* Ni2In-type Rb2S (space group P6_3/mmc), (10-10) face: DFT-r2SCAN (remark: perhaps lowered by a distortion) γ_surf 0.24 J/m^2
* Ag2F5 (space group P-1), (102) face: DFT-r2SCAN γ_surf 0.37 J/m^2
* GaCr5 (space group Cmmm), (110) face: DFT-r2SCAN γ_surf 2.36 J/m^2
* TaOs3 (space group Pm-3m), (221) surface: DFT-r2SCAN γ_surf 3.07 J/m^2
* Sn4Ni15Zr (space group P4/mmm), (113) face, no spin: DFT-r2SCAN γ_surf 1.84 J/m^2
* ZrAg3Te4 (space group Pm), (11-1) face: DFT-r2SCAN γ_surf 0.14 J/m^2
* Ga6Fe6Sc (space group Immm), (010) face: DFT-r2SCAN γ_surf 1.66 J/m^2
* Fe5Co4Ge (space group C2/m), (110) surface: DFT-r2SCAN γ_surf 2.55 J/m^2
* NiAs-type MnTe, (10-11) face: DFT-r2SCAN (remark: may be polar) γ_surf 0.57 J/m^2
* InTl2NaF6 (space group Fm-3m), (110) face: DFT-r2SCAN γ_surf 0.35 J/m^2
* Zn2Sn2As3P (space group C2), (010) surface: r2SCAN+rVV10 γ_surf 0.95 J/m^2
* KCu2NbS4 (space group Ama2), (010) surface: r2SCAN+rVV10 γ_surf 0.22 J/m^2
* Ru7Ta (space group P-6m2), (10-10) face: DFT-r2SCAN γ_surf 2.81 J/m^2
* CaBaSi (space group Pnma), (001) face: DFT-r2SCAN γ_surf 0.62 J/m^2
* AlZnSbTe (space group R3m), (01-18) face: r2SCAN+rVV10 γ_surf 0.61 J/m^2
* Sr2YCu2GaO7 (space group Ima2), (010) surface: DFT-r2SCAN γ_surf 1.29 J/m^2
* NaCaP (space group F-43m), (111) surface: DFT-r2SCAN (remark: may be polar) γ_surf 0.61 J/m^2
* SnBaS2 (space group P2_1/c), (100) face: DFT-r2SCAN γ_surf 0.35 J/m^2
* Ti4ZnN3 (space group P6_3/mmc), (0001) face: DFT-r2SCAN γ_surf 1.91 J/m^2
* BiLiCs2F6 (space group Fm-3m), (111) face: DFT-r2SCAN γ_surf 0.23 J/m^2
* Ca2Sr2P2O (space group I4/mmm), (001) face: r2SCAN+rVV10 γ_surf 0.65 J/m^2
* Ni8Mg3Er (space group R3m), (11-20) face, no spin: DFT-r2SCAN γ_surf 1.90 J/m^2
* InKO2 (space group R-3m), (10-14) face: r2SCAN+rVV10 γ_surf 0.75 J/m^2
* Cu4KS3 (space group P4/mmm), (101) face: DFT-r2SCAN γ_surf 0.36 J/m^2